First-principles data

A-La$_{2}$O$_{3}$, nitrogen–nitrogen defect pair (N$_\text{O}$–N$_\text{O}$), charge +1, spin 1/2, on the O site with 6 La at a mean 2.73 Å and the O site with 4 La at a mean 2.39 Å, about Cs symmetry, nucleus: La with 6 O at 2.33 to 2.86 Å and 2 N at 2.50 to 2.94 Å, 2.94 Å from the atom with the most spin
functional: DD-PBE0 on HSE06 geometries
remark: this charge is never the stable one; the isotropic part lacks core polarization
isotropic hyperfine constant a$_{iso}$ of ¹³⁹La: 21.2 MHz
anisotropic ¹³⁹La hyperfine coupling constant b (A∥ = a + 2b): 14.8 MHz

AlN(10$\bar{1}$0) passivated with one NH$_{2}$ group per top-layer Al and one H atom per top-layer N, reaction N-H* + BCl3 → N-BCl2* + HCl (first ligand exchange), simulation cell of area 0.93 nm²
functional: rev-vdW-DF2//r2SCAN+rVV10
remark: r2SCAN+rVV10 missed its lab check on barriers; the path ends above the lowest product, and the step's own rise may be far lower
overall ΔE‡ including the desorption step (greatest rise from any state to any that follows it): 1.23 eV